compound	system	functional	remark	(+1/0) charge transition level above the VBM of 4H-SiC [eV]	(0/-1) charge transition level above the VBM of 4H-SiC [eV]
Ti on Si's site with added H near the interface of nitrided SiO2 on the polar faces of 4H-SiC	depth 3.1 Å into 4H-SiC measured from interface 1, the (0001) Si face of 4H-SiC facing nitrided SiO$_2$	HISS	one site in one model; a metastable level in HSE06; its depth differs with its charge; not checked against measurements	1.91	1.84